RPBE predicts that adsorbed Mg cluster of size n = 2 on Ru(0001) (best structure from the search, no reaction with the substrate) (remark: the same calculation in r2SCAN+rVV10 missed its lab check) has an energy released per atom when isolated adatoms aggregate into the cluster (positive if exothermic) of -0.03 eV, a single-atom removal energy, referenced to an isolated adatom on the surface of -0.07 eV, an energy per metal atom referenced to the bulk phase of the metal of -0.61 eV and an E$_b$ = (E$_{slab}$ + n E$_{atom}$ − E$_{cluster}$/slab)/n of 1.94 eV.
RPBE gives adsorbed Ag cluster of size n = 2 on Rh(111) (best structure from the search, no reaction with the substrate) (remark: the same calculation in r2SCAN+rVV10 missed its lab check) an energy released per atom when isolated adatoms aggregate into the cluster (positive if exothermic) of 0.05 eV, a single-atom removal energy, referenced to an isolated adatom on the surface of 0.09 eV, an energy per metal atom referenced to the bulk phase of the metal of 0.00 eV and an E$_b$ = (E$_{slab}$ + n E$_{atom}$ − E$_{cluster}$/slab)/n of 2.01 eV.
r2SCAN+rVV10 predicts that an adsorbed Sb5 cluster on fully H-capped 4H-SiC(0001) (one Si–H bond per top-layer Si) (best structure from the search, no reaction with the substrate) (remark: this method missed its lab check; rests on an intact structure that is metastable against reacting with the surface) has an energy released per atom when isolated adatoms aggregate into the cluster (positive if exothermic) of 2.08 eV and a single-atom removal energy, referenced to an isolated adatom on the surface of 1.48 eV.
r2SCAN+rVV10 predicts that a 5-atom Ru cluster on bare rutile TiO2(110) (lowest form found, unreacted with the surface) (remark: this method missed its lab check; the intact adatom is only metastable; depends on the slab's thickness) has an energy released per atom when isolated adatoms aggregate into the cluster (positive if exothermic) of 1.67 eV and a single-atom removal energy, referenced to an isolated adatom on the surface of 2.47 eV.
HSE06+D3(BJ)//r2SCAN+rVV10 gives a 2-atom magnesium cluster adsorbed on the α-cristobalite SiO$_2$(101) surface bearing 2.4 trimethylsiloxy and 2.4 OH groups per nm² (best structure from the search, no reaction with the substrate) (remark: the same calculation in r2SCAN+rVV10 missed its lab check; an atom lies within the surface; includes the cost of raising sunken adatoms to the surface) an energy released per atom when isolated adatoms aggregate into the cluster (positive if exothermic) of -0.03 eV and a single-atom removal energy, referenced to an isolated adatom on the surface of -0.05 eV.
HSE06+D3(BJ)//r2SCAN+rVV10 predicts that a 4-atom Nb cluster on bare monoclinic HfO2(-111) (lowest form found, unreacted with the surface) (remark: the same calculation in r2SCAN+rVV10 missed its lab check; rests on an intact structure that is metastable against reacting with the surface) has an energy released per atom when isolated adatoms aggregate into the cluster (positive if exothermic) of 2.00 eV.
rev-vdW-DF2 predicts that Re_3 supported on β-Si$_3$N$_4$ (10$\bar{1}$0) with 4.5 NH$_2$ per nm² and 4.5 NH per nm² (best structure from the search, no reaction with the substrate) (remark: the same calculation in r2SCAN+rVV10 missed its lab check; may include a change of the surface itself; rests on an intact structure that is metastable against reacting with the surface) has an energy released per atom when isolated adatoms aggregate into the cluster (positive if exothermic) of 3.22 eV, a single-atom removal energy, referenced to an isolated adatom on the surface of 4.67 eV, an energy per metal atom referenced to the bulk phase of the metal of 4.28 eV and an E$_b$ = (E$_{slab}$ + n E$_{atom}$ − E$_{cluster}$/slab)/n of 3.80 eV.
rev-vdW-DF2 gives a 6-atom Ru cluster on bare GaN(10-10) (lowest form found, unreacted with the surface) (remark: the same calculation in r2SCAN+rVV10 missed its lab check; the intact adatom is only metastable; a larger cell may hold a lower, longer shape; the flat form isn't level) an energy released per atom when isolated adatoms aggregate into the cluster (positive if exothermic) of 1.94 eV and a single-atom removal energy, referenced to an isolated adatom on the surface of 2.68 eV.
r2SCAN+rVV10 gives Sb_4/WC(0001)-W (clean surface, W-terminated) (best structure from the search, no reaction with the substrate) (remark: this method missed its lab check; a larger cell may hold a lower, longer shape) an energy released per atom when isolated adatoms aggregate into the cluster (positive if exothermic) of 0.06 eV, a single-atom removal energy, referenced to an isolated adatom on the surface of 0.07 eV, an E$_b$ = (E$_{slab}$ + n E$_{atom}$ − E$_{cluster}$/slab)/n of 4.69 eV and a ΔE of fission into supported clusters of size 2 and 2 of 0.38 eV.
RPBE gives the ZrN(100)-supported Zn_4 cluster (bare support) (best structure from the search, no reaction with the substrate) (remark: the same calculation in r2SCAN+rVV10 missed its lab check; the program warned about an electronic state) an energy released per atom when isolated adatoms aggregate into the cluster (positive if exothermic) of 0.21 eV, a single-atom removal energy, referenced to an isolated adatom on the surface of 0.34 eV, an energy per metal atom referenced to the bulk phase of the metal of 0.40 eV, an E$_b$ = (E$_{slab}$ + n E$_{atom}$ − E$_{cluster}$/slab)/n of 0.34 eV and a ΔE of fission into supported clusters of size 2 and 2 of 0.48 eV.
PBEsol gives the RuAl(110)-supported Ag_3 cluster (bare support) (best structure from the search, no reaction with the substrate) (remark: the same calculation in r2SCAN+rVV10 missed its lab check) an energy released per atom when isolated adatoms aggregate into the cluster (positive if exothermic) of 0.17 eV, a single-atom removal energy, referenced to an isolated adatom on the surface of 0.27 eV, an energy per metal atom referenced to the bulk phase of the metal of 0.12 eV and an E$_b$ = (E$_{slab}$ + n E$_{atom}$ − E$_{cluster}$/slab)/n of 2.97 eV.
PBEsol gives the GaAs(110)-supported Nb_4 cluster (bare support) (best structure from the search, no reaction with the substrate) (remark: the same calculation in r2SCAN+rVV10 missed its lab check; a much lower form counts as reacted only by a slightly stretched bond; a larger cell may hold a lower, longer shape; rests on an intact structure that is metastable against reacting with the surface; the flat form isn't level) an energy released per atom when isolated adatoms aggregate into the cluster (positive if exothermic) of 1.05 eV, an energy per metal atom referenced to the bulk phase of the metal of 1.48 eV and a ΔE of fission into supported clusters of size 2 and 2 of 1.62 eV.